Simulation summary

According to SCAN, InGaO3 II has a calculated smallest direct gap of 2.315 eV. When InGaO3 (β-Ga2O3 type, C2/m) is measured, the band gap is 3.3 eV (approximate).